tetragonal Sr₂Cu₃O₄Br₂ (I4/mmm), ε_[001] = -0.5%, uniaxial by PBEsol → net magnetic moment 0.08 μB per atom
monoclinic manganese phosphorus trisulfide (C2/m), (001) biaxial strain, ε = +0.8% by TASK → net magnetic moment 0.00 μB per atom
cubic cobalt (Fm-3m) by r2SCAN → net magnetic moment 1.84 μB per atom [measured: saturation moment per atom = 1.74 μB (fcc, saturation magnetization)]
Eu3Co6Sn5 (Immm) by PBE+U → net magnetic moment 1.13 μB per atom